Computed values

Task: estimate the r2SCAN+rVV10 result for monoclinic MgBe2Te3 [#9] (temperature: 300, grain: 1).
Answer: largest principal value of the r2SCAN BTE lattice thermal conductivity tensor at 300 K 16.02 W m-1 K-1, average LTC at 300 K excluding isotope scattering, from r2SCAN Boltzmann transport calculations 17.55 W m-1 K-1, four-phonon scattering fraction for heat-carrying modes at 300 K from the Boltzmann transport equation with r2SCAN 10.0 %, phonon mean free path at 50% cumulative lattice thermal conductivity at 300 K (BTE, r2SCAN) 127.4 nm, lattice thermal conductivity κ_a at 300 K from r2SCAN BTE calculations 16.01 W m-1 K-1 and BTE-calculated b-direction phonon thermal conductivity κ_ph at 300 K in r2SCAN 14.65 W m-1 K-1

Task: estimate the r²SCAN result for monoclinic Zr4Zn2O [#12].
Answer: average interband ε_2 from 800 to 2500 nm 22.5, mean absorption cross section per unit volume of a small sphere in water at wavelengths from 700 to 1350 nm 5.5 μm² per μm³ and mean absorption cross section per unit volume of a small sphere in water at wavelengths from 400 to 700 nm 17.5 μm² per μm³

Task: estimate the r2SCAN+rVV10 result for orthorhombic BiScS3 [#62] (temperature: 300).
Answer: lattice thermal conductivity along [001] at 300 K obtained by solving the BTE with r2SCAN force constants 1.35 W m-1 K-1

Task: estimate the Meep, on r2SCAN with the gap of HSE06 result for orthorhombic strontium bismuth titanate (SrBi4Ti4O15) [#63].
Answer: flat-lens zone efficiency at λ = 532 nm 58.4 %

Q: What does r²SCAN give for Sc5OsZn4 [P4/mmm]?
A: The G is 58 GPa and the Young modulus is 144 GPa.

Q: What does HSE give for inverse spinel magnesium orthostannate [#74]?
A: The calculated electronic band gap is 4.5 eV.

Q: What does DD-r2SCANH with spin-orbit coupling give for tetragonal BaZn2BeO4 [#121]?
A: The excess of the smallest direct bandgap over the fundamental bandgap at the DD-r2SCANH level is 0.02 eV.

Q: What does r2SCAN+rVV10 give for a (210) slab of cubic indium monotelluride (InTe) [#225]?
A: The surface energy σ is 0.5 J m-2.

Task: estimate the r2SCAN+rVV10 result for tetragonal lanthanum vanadate [#141].
Answer: mass density 4.67 g/cm3, E_compound − E_competing phases -165 meV/atom and cohesive energy 6.74 eV atom⁻¹

Task: estimate the rev-vdW-DF2 result for trigonal Zr3Te2S4 [#156].
Answer: magnetization M 0.0 Bohr magnetons per atom

Task: estimate the r2SCAN+rVV10 result for monoclinic Cu2CdSnTe3S [#8].
Answer: G 21 GPa and Young modulus 56 GPa

Task: estimate the r²SCAN result for MnIr2 [Immm].
Answer: G 146 GPa and Young modulus 367 GPa

Q: What does Boltzmann equation in r2SCAN, with Lu's mass set to 45 give for trigonal LuSnSbO6 [#149] (temperature: 300, mass of: Lu, mass: 45.0)?
A: The off-diagonal share of the phonon thermal conductivity at 300 K from r2SCAN Boltzmann transport with one atomic species assigned a different mass is 1.49 %, the r2SCAN BTE 4ph share of heat-carrying phonon scattering at T = 300 K with mass substitution on one element is 2.3 %, the phonon mean free path at 50% cumulative lattice thermal conductivity at 300 K (BTE, r2SCAN, one element's mass changed) is 62.6 nm, the κ_L along a at 300 K (BTE, r2SCAN, one element's mass modified) is 17.21 W m-1 K-1, the b-axis lattice thermal conductivity at 300 K (BTE, r2SCAN) with the atomic mass of one element changed is 17.21 W m-1 K-1 and the lattice thermal conductivity along the c axis at 300 K (BTE, r2SCAN, one element's mass modified) is 10.90 W m-1 K-1.

Q: What does r2SCAN, for the best-conducting or the mean polarisation give for hexagonal La3MgBi5 [#193] (remark: above a zero of ε1 at 1.33 eV that is too damped to count)?
A: The energy of the first plasmon for the polarisation of highest conductivity or averaged over polarisations is 12.84 eV.

Task: estimate the r2SCAN+rVV10 result for orthorhombic Al5Sb3Te3 [#25] (temperature: 600).
Answer: largest principal value of the r2SCAN BTE lattice thermal conductivity tensor at 600 K 5.32 W m-1 K-1, average LTC at 600 K excluding isotope scattering, from r2SCAN Boltzmann transport calculations 3.65 W m-1 K-1, four-phonon scattering fraction for heat-carrying modes at 600 K from the Boltzmann transport equation with r2SCAN 27.4 %, phonon mean free path at 50% cumulative lattice thermal conductivity at 600 K (BTE, r2SCAN) 22.9 nm, lattice thermal conductivity κ_a at 600 K from r2SCAN BTE calculations 5.32 W m-1 K-1 and BTE-calculated b-direction phonon thermal conductivity κ_ph at 600 K in r2SCAN 2.41 W m-1 K-1

Q: What does r²SCAN give for a (10-12) slab of hexagonal Zr5Pb3 [#193]?
A: The work function is 4.0 eV.